Computed values

Within r²SCAN, a complex of a boron-for-carbon substitution and a chlorine-for-carbon substitution in 4H-SiC (P6_3mc, no. 186) (4H polytype, charge +2, Cs symmetry, local vibrational mode: the only one, mainly a stretch of Si-B) (remark: may lie within the host's longitudinal optical band) is found to have a share of the mode's kinetic energy (on the defect's B) of 0.59, a share of the mode's kinetic energy (on a Si 1.85 Å from the defect's B) of 0.13 and an angle of the motion from the c axis (for the defect's B) of 30 degrees.
Hf on Si's site next to interstitial H in α-quartz SiO2 (P3221) (charge +1, C1 symmetry, local vibrational mode: the only one found about its light atoms, mainly a stretch of O-H) was studied in r²SCAN (remark: further local modes may be missing), where its share of the mode's kinetic energy (on the defect's H) equals 0.94, its share of the mode's kinetic energy (on an O 0.99 Å from the defect's H) equals 0.06 and its angle of the motion from the c axis (for the defect's H) equals 86 degrees.
Within r²SCAN, a complex of gold on a lattice site and the hydrogen interstitial in diamond cubic Si (Fd-3m, no. 227) (charge -1, C1 but nearly Cs symmetry, local vibrational mode: the only one, mainly a stretch of Au-H) is found to have a share of the mode's kinetic energy (on the defect's H) of 1 and an angle of the motion from a ⟨111⟩ direction (for the defect's H) of 3 degrees.